r2SCAN meta-GGA gives an In atom (bonded to 5 O; 2.67 Å from the defect) at interstitial H (charge -1; as a hydroxyl; nearest metals In at 2.3 Å, Zn at 2.4 Å, In at 2.5 Å, In at 2.7 Å and In at 2.9 Å) in a-In–Ga–Zn–O with cation ratio In:Ga:Zn = 10:1:1 (remark: not checked against measurements; a learned potential made the glass; it may ionize in a larger cell; metals trap two of the electrons, and in HSE06 such forms are almost never as stable as charge +1; includes a lasting rearrangement of the glass; without the cell's charged background, about 0.2 eV higher per unit of positive charge; with the core hole its sign may differ) an initial-state In 1s core-level binding energy shift relative to the In average in the defect-free film of 0.18 eV and an In 1s binding energy shift in the initial-state approximation, relative to the same atom without the defect of 0.10 eV.